| Formula | Case | Method | Ground-state q_Bader(Ge) [e] | Ge Bader charge variation ΔQ with respect to the perfect lattice [e] |
|---|---|---|---|---|
| alpha-Ge | Fᵢ defect, at the measured lattice, charge +1, atom: Ge with 1 F at 1.90 Å and 3 Ge at 2.42 to 2.43 Å, 1.9 Å from the defect | r2SCAN | 0.41 | 0.41 |